Q: What does Boltzmann transport at a constant relaxation time (r2SCAN's bands fitted to HSE06's, with spin-orbit coupling) give for Ca1 Cs2 H4 (I4/mmm) (temperature: 600, bands: hse06, doping: 20)?
A: The p-type Seebeck coefficient S (CRTA, p = 10²⁰ cm⁻³, T = 600 K) is 309 μV/K, the inertial (conductivity) effective mass at 600 K with 10²⁰ holes/cm³ is 1.52 m_e, the Fermi surface complexity factor at 600 K for a hole concentration of 10²⁰ cm⁻³ is 2.2, the (S²σ)_max for hole doping (CRTA, τ = 10 fs, T = 600 K) is 26.9 μW/(cm K²), the (S²σ)_max for hole doping along the highest-PF axis (CRTA, τ = 10 fs, T = 600 K) is 38.1 μW/(cm K²) and the p-type power factor anisotropy at 600 K (best-axis peak over worst-axis value at the same doping) is 8.5.

Q: What does Boltzmann transport at a constant relaxation time (r2SCAN's bands fitted to HSE06's, with spin-orbit coupling) give for H4 Pd1 Sr2 (Pnma) (temperature: 600, bands: hse06, doping: 20)?
A: The p-type Seebeck coefficient S (CRTA, p = 10²⁰ cm⁻³, T = 600 K) is 255 μV/K, the inertial (conductivity) effective mass at 600 K with 10²⁰ holes/cm³ is 1.26 m_e, the Fermi surface complexity factor at 600 K for a hole concentration of 10²⁰ cm⁻³ is 1.5, the (S²σ)_max for hole doping (CRTA, τ = 10 fs, T = 600 K) is 18.4 μW/(cm K²), the (S²σ)_max for hole doping along the highest-PF axis (CRTA, τ = 10 fs, T = 600 K) is 25.0 μW/(cm K²) and the p-type power factor anisotropy at 600 K (best-axis peak over worst-axis value at the same doping) is 2.2.

Q: What does Boltzmann transport at a constant relaxation time (r2SCAN's bands fitted to HSE06's, with spin-orbit coupling) give for Cl1 Te1 Y1 (Pmmn) (temperature: 600, bands: hse06, doping: 20)?
A: The p-type Seebeck coefficient S (CRTA, p = 10²⁰ cm⁻³, T = 600 K) is 159 μV/K, the inertial (conductivity) effective mass at 600 K with 10²⁰ holes/cm³ is 0.50 m_e, the Fermi surface complexity factor at 600 K for a hole concentration of 10²⁰ cm⁻³ is 1.7, the (S²σ)_max for hole doping (CRTA, τ = 10 fs, T = 600 K) is 14.2 μW/(cm K²), the (S²σ)_max for hole doping along the highest-PF axis (CRTA, τ = 10 fs, T = 600 K) is 29.8 μW/(cm K²) and the p-type power factor anisotropy at 600 K (best-axis peak over worst-axis value at the same doping) is 826.5.

Q: What does Boltzmann transport at a constant relaxation time (r2SCAN's bands fitted to HSE06's, with spin-orbit coupling) give for Li4 Sb2 Sr1 (R-3m) (temperature: 600, bands: hse06, doping: 20)?
A: The p-type Seebeck coefficient S (CRTA, p = 10²⁰ cm⁻³, T = 600 K) is 140 μV/K, the inertial (conductivity) effective mass at 600 K with 10²⁰ holes/cm³ is 0.50 m_e, the Fermi surface complexity factor at 600 K for a hole concentration of 10²⁰ cm⁻³ is 1.3, the (S²σ)_max for hole doping (CRTA, τ = 10 fs, T = 600 K) is 12.0 μW/(cm K²), the (S²σ)_max for hole doping along the highest-PF axis (CRTA, τ = 10 fs, T = 600 K) is 14.2 μW/(cm K²) and the p-type power factor anisotropy at 600 K (best-axis peak over worst-axis value at the same doping) is 1.8.

Q: What does Boltzmann transport at a constant relaxation time (r2SCAN's bands fitted to HSE06's, with spin-orbit coupling) give for H1 Li1 (P63/mmc) (temperature: 600, bands: hse06, doping: 20)?
A: The p-type Seebeck coefficient S (CRTA, p = 10²⁰ cm⁻³, T = 600 K) is 204 μV/K, the inertial (conductivity) effective mass at 600 K with 10²⁰ holes/cm³ is 0.51 m_e, the Fermi surface complexity factor at 600 K for a hole concentration of 10²⁰ cm⁻³ is 3.0, the (S²σ)_max for hole doping (CRTA, τ = 10 fs, T = 600 K) is 25.1 μW/(cm K²), the (S²σ)_max for hole doping along the highest-PF axis (CRTA, τ = 10 fs, T = 600 K) is 64.0 μW/(cm K²) and the p-type power factor anisotropy at 600 K (best-axis peak over worst-axis value at the same doping) is 11.4.

Task: estimate the Boltzmann transport at a constant relaxation time (r2SCAN's bands fitted to HSE06's, with spin-orbit coupling) result for Cl3 Zr1 (C2/m) (temperature: 600, bands: hse06, doping: 20).
Answer: p-type Seebeck coefficient S (CRTA, p = 10²⁰ cm⁻³, T = 600 K) 336 μV/K, inertial (conductivity) effective mass at 600 K with 10²⁰ holes/cm³ 3.43 m_e, Fermi surface complexity factor at 600 K for a hole concentration of 10²⁰ cm⁻³ 0.9, (S²σ)_max for hole doping (CRTA, τ = 10 fs, T = 600 K) 16.3 μW/(cm K²), (S²σ)_max for hole doping along the highest-PF axis (CRTA, τ = 10 fs, T = 600 K) 25.9 μW/(cm K²) and p-type power factor anisotropy at 600 K (best-axis peak over worst-axis value at the same doping) 5.8

Q: What does Boltzmann transport at a constant relaxation time (r2SCAN's bands fitted to HSE06's, with spin-orbit coupling) give for Li4CaSb2 (P63/mmc) (temperature: 600, bands: hse06, doping: 20)?
A: The p-type Seebeck coefficient S (CRTA, p = 10²⁰ cm⁻³, T = 600 K) is 166 μV/K, the inertial (conductivity) effective mass at 600 K with 10²⁰ holes/cm³ is 0.49 m_e, the Fermi surface complexity factor at 600 K for a hole concentration of 10²⁰ cm⁻³ is 2.0, the (S²σ)_max for hole doping (CRTA, τ = 10 fs, T = 600 K) is 35.5 μW/(cm K²), the (S²σ)_max for hole doping along the highest-PF axis (CRTA, τ = 10 fs, T = 600 K) is 87.7 μW/(cm K²) and the p-type power factor anisotropy at 600 K (best-axis peak over worst-axis value at the same doping) is 7.4.